Computed values

Q: What does r2SCAN give for the silver indium gallium sulfide Ag₂InGaS₄ (I4̄) (remark: signs depend on the cell's orientation)?
A: The electro-optical coefficient r41 is -3.28 pm/V, the electro-optical coefficient r63 is -3.18 pm/V, the electro-optical coefficient r51 is 1.15 pm/V and the electro-optical coefficient r13 is 1.05 pm/V.

Q: What does r²SCAN and r²SCAN+rVV10 give for the lead titanium oxide Pb₉TiO₁₁ (P4) (remark: signs depend on the cell's orientation)?
A: The electro-optical coefficient r33 is -0.54 pm/V, the electro-optical coefficient r51 is 0.39 pm/V, the electro-optical coefficient r13 is -0.35 pm/V and the electro-optical coefficient r41 is -0.20 pm/V.

Q: What does r2SCAN give for LaYO₂(O₂) (Cm) (remark: signs depend on the cell's orientation)?
A: The electro-optical coefficient r13 is 1.26 pm/V, the electro-optical coefficient r53 is -1.08 pm/V, the electro-optical coefficient r21 is -1.07 pm/V, the electro-optical coefficient r62 is -0.93 pm/V, the electro-optical coefficient r31 is -0.90 pm/V and the electro-optical coefficient r42 is -0.74 pm/V.

Q: What does r2SCAN give for MgGaON (Pca21) (remark: signs depend on the cell's orientation)?
A: The electro-optical coefficient r33 is -1.23 pm/V, the electro-optical coefficient r13 is 0.87 pm/V, the electro-optical coefficient r23 is 0.80 pm/V, the electro-optical coefficient r51 is 0.64 pm/V and the electro-optical coefficient r42 is 0.60 pm/V.

Task: estimate the r2SCAN result for eulytite (Bi₄Si₃O₁₂) (remark: signs depend on the cell's orientation).
Answer: electro-optical coefficient r41 -0.41 pm/V

Q: What does r2SCAN give for chalcopyrite BeSnN₂ (remark: signs depend on the cell's orientation)?
A: The electro-optical coefficient r41 is 1.21 pm/V and the electro-optical coefficient r63 is 0.89 pm/V.

Task: estimate the r²SCAN and r²SCAN+rVV10 result for W₂MoSe₂S₄ (P6̄m2) (remark: signs depend on the cell's orientation).
Answer: electro-optical coefficient r22 0.42 pm/V

Task: estimate the r2SCAN result for the yttrium aluminum oxide Y₄Al₄O₁₁ (P1) (remark: signs depend on the cell's orientation).
Answer: electro-optical coefficient r32 0.68 pm/V, electro-optical coefficient r63 -0.64 pm/V, electro-optical coefficient r52 -0.62 pm/V, electro-optical coefficient r42 -0.47 pm/V, electro-optical coefficient r53 -0.42 pm/V and electro-optical coefficient r41 -0.41 pm/V

Task: estimate the r2SCAN result for Cu2ZnHfS4 (I-42m) (remark: signs depend on the cell's orientation).
Answer: electro-optical coefficient r41 -2.67 pm/V and electro-optical coefficient r63 -1.97 pm/V

Q: What does r2SCAN give for In(NO3)3 (Cc) (remark: signs depend on the cell's orientation)?
A: The electro-optical coefficient r33 is 3.97 pm/V, the electro-optical coefficient r42 is 0.97 pm/V, the electro-optical coefficient r23 is 0.96 pm/V, the electro-optical coefficient r11 is 0.83 pm/V, the electro-optical coefficient r62 is 0.71 pm/V and the electro-optical coefficient r21 is 0.56 pm/V.

Task: estimate the r2SCAN result for the silver zinc gallium sulfide AgZn₃GaS₅ (P1) (remark: signs depend on the cell's orientation).
Answer: electro-optical coefficient r51 0.07 pm/V, electro-optical coefficient r33 -0.04 pm/V, electro-optical coefficient r13 0.03 pm/V, electro-optical coefficient r63 0.01 pm/V, electro-optical coefficient r52 0.01 pm/V and electro-optical coefficient r41 0.01 pm/V

Q: What does r²SCAN and r²SCAN+rVV10 give for SnHPO₃ (Cc) (remark: signs depend on the cell's orientation)?
A: The electro-optical coefficient r53 is 3.00 pm/V, the electro-optical coefficient r33 is 2.55 pm/V, the electro-optical coefficient r51 is 2.32 pm/V, the electro-optical coefficient r31 is 2.31 pm/V, the electro-optical coefficient r11 is 1.91 pm/V and the electro-optical coefficient r13 is 1.74 pm/V.

Q: What does r²SCAN and r²SCAN+rVV10 give for AsTeSe2 (P1) (remark: signs depend on the cell's orientation)?
A: The electro-optical coefficient r43 is 1.22 pm/V, the electro-optical coefficient r31 is -1.21 pm/V, the electro-optical coefficient r63 is -0.95 pm/V, the electro-optical coefficient r32 is 0.80 pm/V, the electro-optical coefficient r33 is 0.49 pm/V and the electro-optical coefficient r41 is -0.44 pm/V.

Task: estimate the r²SCAN and r²SCAN+rVV10 result for the barium vanadium fluoride BaV₂F₁₂ (C2) (remark: signs depend on the cell's orientation).
Answer: electro-optical coefficient r22 -3.57 pm/V, electro-optical coefficient r12 2.05 pm/V, electro-optical coefficient r61 1.66 pm/V, electro-optical coefficient r52 0.91 pm/V, electro-optical coefficient r41 0.69 pm/V and electro-optical coefficient r63 0.26 pm/V

Q: What does r2SCAN give for BaMg3TiN4 (Cm) (remark: signs depend on the cell's orientation)?
A: The electro-optical coefficient r42 is -4.36 pm/V, the electro-optical coefficient r23 is -4.12 pm/V, the electro-optical coefficient r31 is -4.07 pm/V, the electro-optical coefficient r53 is -3.01 pm/V, the electro-optical coefficient r33 is -1.64 pm/V and the electro-optical coefficient r62 is 1.37 pm/V.

Task: estimate the r2SCAN result for Zr₃Pd₄Bi₄ intermetallic (I4̄2m) (remark: signs depend on the cell's orientation).
Answer: electro-optical coefficient r41 3.67 pm/V and electro-optical coefficient r63 3.46 pm/V

Q: What does r²SCAN and r²SCAN+rVV10 give for ordered AlSb₀.₅As₀.₅ (P4̄m2) (remark: signs depend on the cell's orientation)?
A: The electro-optical coefficient r13 is -1.18 pm/V and the electro-optical coefficient r51 is -1.06 pm/V.

Task: estimate the r2SCAN result for SrScSi₄N₇ (P6₃mc) (remark: signs depend on the cell's orientation).
Answer: electro-optical coefficient r33 1.19 pm/V, electro-optical coefficient r13 -0.51 pm/V and electro-optical coefficient r51 -0.37 pm/V

Task: estimate the r²SCAN and r²SCAN+rVV10 result for Cs₂TeO₃ (P321) (remark: signs depend on the cell's orientation).
Answer: electro-optical coefficient r11 -2.42 pm/V and electro-optical coefficient r41 -1.06 pm/V

Q: What does r²SCAN and r²SCAN+rVV10 give for 3R-MoTe₂ (R3m) (remark: signs depend on the cell's orientation)?
A: The electro-optical coefficient r33 is 2.83 pm/V, the electro-optical coefficient r51 is 0.18 pm/V, the electro-optical coefficient r22 is -0.11 pm/V and the electro-optical coefficient r13 is 0.08 pm/V.

Q: What does r²SCAN and r²SCAN+rVV10 give for AgGaP₂S₆ (C2) (remark: signs depend on the cell's orientation)?
A: The electro-optical coefficient r22 is 0.72 pm/V, the electro-optical coefficient r61 is -0.44 pm/V, the electro-optical coefficient r12 is -0.39 pm/V, the electro-optical coefficient r32 is 0.31 pm/V, the electro-optical coefficient r41 is 0.24 pm/V and the electro-optical coefficient r52 is -0.14 pm/V.

Q: What does r²SCAN and r²SCAN+rVV10 give for Al₃AsSe₃ (Cm) (remark: signs depend on the cell's orientation)?
A: The electro-optical coefficient r42 is 1.60 pm/V, the electro-optical coefficient r11 is -1.41 pm/V, the electro-optical coefficient r23 is 0.98 pm/V, the electro-optical coefficient r31 is 0.98 pm/V, the electro-optical coefficient r53 is 0.84 pm/V and the electro-optical coefficient r51 is -0.76 pm/V.

Task: estimate the r2SCAN result for ordered Mg₀.₅Zn₀.₅O (Pna2₁) (remark: signs depend on the cell's orientation).
Answer: electro-optical coefficient r33 -3.27 pm/V, electro-optical coefficient r23 1.34 pm/V, electro-optical coefficient r13 1.22 pm/V, electro-optical coefficient r42 1.06 pm/V and electro-optical coefficient r51 1.05 pm/V

Task: estimate the r²SCAN and r²SCAN+rVV10 result for ordered Cd₀.₅Zn₀.₅Te (Cm) (remark: signs depend on the cell's orientation).
Answer: electro-optical coefficient r11 -4.77 pm/V, electro-optical coefficient r42 4.10 pm/V, electro-optical coefficient r23 3.89 pm/V, electro-optical coefficient r31 2.88 pm/V, electro-optical coefficient r53 2.84 pm/V and electro-optical coefficient r33 -2.38 pm/V

Task: estimate the r2SCAN result for Ca₂MgSi₂O₇ (P4̄2₁m) (remark: signs depend on the cell's orientation).
Answer: electro-optical coefficient r41 0.06 pm/V and electro-optical coefficient r63 0.02 pm/V

Task: estimate the r²SCAN and r²SCAN+rVV10 result for Cd4ZnTe5 (R3m) (remark: signs depend on the cell's orientation).
Answer: electro-optical coefficient r33 6.45 pm/V, electro-optical coefficient r22 -4.19 pm/V, electro-optical coefficient r51 -2.89 pm/V and electro-optical coefficient r13 -2.77 pm/V

Task: estimate the r2SCAN result for Zn₄O₃S (I4̄2m) (remark: signs depend on the cell's orientation).
Answer: electro-optical coefficient r63 -2.74 pm/V and electro-optical coefficient r41 -2.71 pm/V

Task: estimate the r2SCAN result for GaPO₃Se (P1) (remark: signs depend on the cell's orientation).
Answer: electro-optical coefficient r33 0.35 pm/V, electro-optical coefficient r43 -0.30 pm/V, electro-optical coefficient r12 -0.22 pm/V, electro-optical coefficient r51 -0.15 pm/V, electro-optical coefficient r23 0.04 pm/V and electro-optical coefficient r32 0.03 pm/V

Task: estimate the r²SCAN and r²SCAN+rVV10 result for the magnesium cadmium zinc selenide MgCdZn₂Se₄ (I4̄2m) (remark: signs depend on the cell's orientation).
Answer: electro-optical coefficient r63 -2.38 pm/V and electro-optical coefficient r41 -2.17 pm/V

Task: estimate the r2SCAN result for YHfF7 (P21) (remark: signs depend on the cell's orientation).
Answer: electro-optical coefficient r41 -0.04 pm/V and electro-optical coefficient r63 -0.01 pm/V

Q: What does r2SCAN give for βII-Li₂ZnSiO₄ (remark: signs depend on the cell's orientation)?
A: The electro-optical coefficient r33 is -1.31 pm/V, the electro-optical coefficient r23 is 0.82 pm/V, the electro-optical coefficient r13 is 0.68 pm/V, the electro-optical coefficient r42 is 0.51 pm/V and the electro-optical coefficient r51 is 0.30 pm/V.

Q: What does r²SCAN and r²SCAN+rVV10 give for the zinc beryllium telluride ZnBeTe₂ (Cm) (remark: signs depend on the cell's orientation)?
A: The electro-optical coefficient r11 is -1.72 pm/V, the electro-optical coefficient r42 is 1.49 pm/V, the electro-optical coefficient r23 is 1.27 pm/V, the electro-optical coefficient r31 is 1.07 pm/V, the electro-optical coefficient r53 is 0.98 pm/V and the electro-optical coefficient r33 is -0.89 pm/V.